First-principles data

At the PBEsol on HSE06 geometries level, substitutional Hf on the Ga site complexed with substitutional Li on the Ga site in β-Ga2O3 (charge +1, spin 1, on the Ga site with 4 O at a mean 1.84 Å and the Ga site with 6 O at a mean 2.00 Å, about C1 symmetry, nucleus: Ga with 4 O at 1.82 to 1.89 Å, 3.55 Å from the atom with the most spin) (remark: the sign means little, as η is near 1) shows a nuclear quadrupole coupling constant (NQCC) of gallium-69 of -20.1 MHz.

At the HSE06 hybrid DFT level, substitutional Cd on the Ga site complexed with substitutional Mn on the Ga site in wurtzite GaN in P63mc (charge -1, spin 2, about Cs symmetry, nucleus: Ga with 4 N at 1.94 to 1.95 Å, 3.2 Å from the atom with the most spin, mean of 2 alike) shows a nuclear quadrupole coupling constant (NQCC) of gallium-69 of -4.45 MHz, an asymmetry parameter of the electric-field-gradient (EFG) tensor of 0.48, a Voronoi spin population of the atom of 0.008 electrons, a Ns↑ − Ns↓ in the atom's PAW sphere of 0.003 electrons, a p-projected spin magnetization within the atom's PAW sphere of 0.004 electrons and a d-orbital spin population in the atom's PAW sphere of 0.002 electrons.